DFT results

PBEsol+U predicts that Ba2ZrTiO6 (space group No. 99) (remark: doubtful: it includes the strain energy of another functional's geometry) has an energy difference ΔE with respect to the P4/mmm phase of 0.89 meV atom⁻¹.